## PdZn5 [P-62m], neutral Zn vacancy (next to 3 Pd and 9 Zn), 36-atom cell
r²SCAN results
avg. 1NN radial relaxation around the defect (+ outward, − inward): -0.051 Å
max. displacement of host atoms: 0.092 Å

## rhombohedral AlN4Sc2Y [R-3m, No. 166], neutral Al antisite on the Sc site, 32 atoms per supercell
r²SCAN results
avg. 1NN radial relaxation around the defect (+ outward, − inward): -0.076 Å
max. displacement of host atoms: 0.106 Å

## tetragonal NbTi2Zn [P4/mmm, No. 123], neutral Zn antisite on the Ti site, 32 atoms per supercell
r²SCAN results
avg. 1NN radial relaxation around the defect (+ outward, − inward): -0.017 Å
max. displacement of host atoms: 0.079 Å

## rhombohedral Al5As2InN4 [R3, No. 146], neutral vacancy on the As sublattice (next to 3 Al and 1 In), 48 atoms per supercell
r²SCAN results
avg. 1NN radial relaxation around the defect (+ outward, − inward): -0.196 Å
max. displacement of host atoms: 0.319 Å